Calculated properties

slab model of the orthorhombic Pca21 ZrO2 (011) surface (free-standing, 8 cation layers), polar axis c, at -3% biaxial strain, bare, faces named by its polarization as cut / r²SCAN+rVV10 (remark: this method missed its lab check; the film left that phase as it relaxed, and what it became depends on the search) / change from the bulk in the spacing between cation layers 7 and 8 (counted from the polarization's positive face): -32.8 %
slab model of the orthorhombic Pca21 HfO2 (101) surface (free-standing, 8 cation layers), polar axis c, with 1 H2O taken up on each face and 1 × (H⁺ taken off on the positive face and H⁺ added on the negative face) per 36 Å² cell / r²SCAN+rVV10 (remark: not checked against measurements) / change from the bulk in the spacing between cation layers 7 and 8 (counted from the polarization's positive face): -4.6 %
a free-standing (112) film of 16 cation layers cut from tetragonal (P42/nmc) Hf0.5Zr0.5O2, indexed on a 3.6 × 3.6 × 5.2 Å cell, Hf and Zr in alternate planes, bare / r²SCAN+rVV10 (remark: this method missed its lab check; it may have no barrier to the lower form; only metastable) / change from the bulk in the spacing between cation layers 7 and 8 (counted from the surface, mean of both faces): 0.1 % / change from the bulk in the spacing between cation layers 8 and 9 (counted from the surface, mean of both faces): -0.1 %